Formula  Space group  Case  Functional  Remark  Result
VNb4O12  P1, no. 1  Ti-for-Nb substitution (site 2 of 4), 1 in every 8 substituted  MS-B86bl  -  net magnetic moment of the simulation cell (spin only) 0.998 μ_B; highest spin moment of any atom 0.959 μ_B
Li4OBr2  I4/mmm, no. 139  Pt-for-Li substitution (10-fold site), 1 in every 36 substituted  DFT (PBEsol)  -  net magnetic moment of the simulation cell (spin only) 1 μ_B; highest spin moment of any atom 0.455 μ_B
NaLiTe  P-62m, no. 189  Bi-for-Te substitution (next to 6 Li and 3 Na), 5.56% Bi-doped  DD-RSH-CAM  -  net magnetic moment of the simulation cell (spin only) 1 μ_B; highest spin moment of any atom 0.331 μ_B
Ag4CdGe2S7  Cc, no. 9  Cl-for-S substitution (site 6 of 7), 1 in every 14 substituted  SOGGA11  -  net magnetic moment of the simulation cell (spin only) 1 μ_B; highest spin moment of any atom 0.216 μ_B
Mg3MnN3  P-3  neutral N vacancy, 42-atom cell  DFT (PBEsol)  -  net magnetic moment of the simulation cell (spin only) 1 μ_B; highest spin moment of any atom 1.510 μ_B
Sb4Te3  R-3m, no. 166  Mn-for-Sb substitution (site 4 of 4), 3.12% Mn-doped  optPBE-vdW  doubtful: the moment doesn't fit the electron count, so bands are partly filled on this k-mesh  net magnetic moment of the simulation cell (spin only) 4.934 μ_B; highest spin moment of any atom 4.142 μ_B
galena (lead sulphide)  Fm-3m, no. 225  Sb-for-S substitution, 12.5% Sb-doped  TM  doubtful  net magnetic moment of the simulation cell (spin only) 0.172 μ_B; highest spin moment of any atom 0.028 μ_B
ordered Mg0.2Cd0.8S  Cm, no. 8  P-for-S substitution (site 2 of 5), 1 in every 15 substituted  DFT (PBEsol)  doubtful  net magnetic moment of the simulation cell (spin only) 1 μ_B